r2SCAN+rVV10 gives Hf₀.₂₅Zr₀.₇₅O₂:Ce (3.12 cat%) in the monoclinic P21/c phase (stress-free, one quasi-random Zr24Hf7CeO64 cell) (remark: not checked against measurements) a computed band gap (counting any defect levels) of 2.49 eV.

HSE06 on r2SCAN+rVV10 geometries gives a coherent, periodic multilayer of rock-salt-type MgO and BeO with layers parallel to (111) (3 and 1 cation planes in turn, stress-free, space group C2/m) (remark: not checked against measurements; the rock-salt cell is probably only metastable) a computed band gap of 6.55 eV.

r2SCAN+rVV10 gives P21/c ZrO₂ with 6.25% of the cations replaced by Al, charge-balanced by O vacancies at 1.56% site concentration (clamped to the polar phase's (001) plane at +1% biaxial strain, in its own lowest orientation, one quasi-random Zr30Al2O63 cell) (remark: not checked against measurements) a computed band gap (counting any defect levels) of 4.20 eV.

DFT-LDA predicts that polar Pca2₁ ZrO₂ containing Ga on 6.25% of cation sites together with compensating O-site vacancies on 1.56% of O sites ((001) film at +1% biaxial strain, one quasi-random Zr30Ga2O63 cell) (remark: not checked against measurements) has a computed band gap (counting any defect levels) of 3.54 eV.

r2SCAN+rVV10 predicts that the 180° domain wall on (010) in polar orthorhombic (Pca21) ZrO2 (with the tetragonal pattern kept and the polar layers shifted by half a cell, strained across the polar axis by +3% along a and 0% along b) (remark: not checked against measurements) has a computed band gap (of a single domain, on the supercell's k-mesh) of 4.37 eV, a computed band gap (with the walls, on the supercell's k-mesh) of 4.37 eV, a valence band edge relative to a single domain's of 0.02 eV and a conduction band edge relative to a single domain's of 0.02 eV.

HSE06 on r2SCAN+rVV10 geometries predicts that HfO₂, antipolar o-phase (Pbca), Mo on 6.25% and compensating vacancies on 3.12% of cation sites (stress-free, one quasi-random Hf29Mo2O64 cell) (remark: not checked against measurements) has a computed band gap (counting any defect levels) of 3.18 eV.

optB86b-vdW gives a bilayer of WSSe (Se-W-S from the bottom) on MoSSe (S-Mo-Se from the bottom) in AbA CbC stacking (sites lettered from the bottom, anions in capitals, strained to a common lattice) (remark: not checked against measurements) a computed band gap of 1.40 eV.

DFT (PBEsol) predicts that tetragonal (P42/nmc) HfO₂ co-doped with La on 6.25% and Sc on 6.25% of the cation sites, with compensating vacancies on 3.12% of the O sites (stress-free, one quasi-random Hf28La2Sc2O62 cell) (remark: not checked against measurements; the tetragonal cell is distorted, and is tetragonal only on average) has a computed band gap (counting any defect levels) of 4.18 eV.

r2SCAN+rVV10 gives tetragonal P42/nmc HfO₂ with Te substituting 12.5% of the cations (stress-free, one quasi-random Hf28Te4O64 cell) (remark: not checked against measurements; the tetragonal cell is distorted, and is tetragonal only on average) a computed band gap (counting any defect levels) of 3.99 eV.

hybrid DFT (HSE06) gives P42/nmc tetragonal ZrO₂:(Nb,N), Nb on 12.5% of cation sites, N on 6.25% of anion sites (stress-free, one quasi-random Zr28Nb4O60N4 cell) (remark: not checked against measurements; the tetragonal cell is distorted, and is tetragonal only on average) a computed band gap (counting any defect levels) of 4.39 eV.

hybrid DFT (HSE06) predicts that orthorhombic Pca2_1 HfO₂:Al (6.25% of cation sites) with compensating vacancies on 1.56% and additional uncompensated vacancies on 1.56% of the O sites (stress-free, one quasi-random Hf30Al2O62 cell) (remark: not checked against measurements) has a computed band gap (counting any defect levels) of 2.50 eV.

DFT (PBEsol) gives (Y, Ce)-codoped HfO₂ in the antipolar Pbca structure (6.25% and 3.12% cation substitution, respectively, with compensating vacancies at 1.56% of O sites) (stress-free, one quasi-random Hf29Y2CeO63 cell) (remark: not checked against measurements) a computed band gap (counting any defect levels) of 1.85 eV.

rev-vdW-DF2 predicts that monolayer BN on a polar monolayer of CuInP2Se6 (√7×√7 on 1×1 cells, rotated by 19°, the polar layer strained to fit, the polar layer's dipole towards BN, which lies on its side with the Cu) (remark: not checked against measurements) has a computed band gap of 0.77 eV.

hybrid DFT (HSE06) gives orthorhombic Pca2_1 ZrO₂:Sc (6.25% of cation sites) with compensating vacancies on 1.56% and additional uncompensated vacancies on 1.56% of the O sites (stress-free, one quasi-random Zr30Sc2O62 cell) (remark: not checked against measurements) a computed band gap (counting any defect levels) of 2.28 eV.

DFT (PBEsol) gives GaN:Lu (50 cat%), layered hexagonal structure with the layers fixed flat (stress-free, one quasi-random Ga24Lu24N48 cell) (remark: the same calculation in HSE06 missed its lab check) a computed band gap (counting any defect levels) of 1.05 eV.

DFT (PBEsol) predicts that (Lu, Nb) co-doped monoclinic Hf₀.₅Zr₀.₅O₂ (P21/c) with 12.5% Lu and 12.5% Nb on the cation sites (stress-free, one quasi-random Hf12Zr12Lu4Nb4O64 cell) (remark: not checked against measurements) has a computed band gap (counting any defect levels) of 2.83 eV.